DFT results

- monoclinic As2CsO8Ta (space group C2/m): r2SCAN mean atomic volume 18.0 Å^3/atom
- orthorhombic Ba3BiMn3N3 (space group Fmmm): r2SCAN mean atomic volume 21.2 Å^3/atom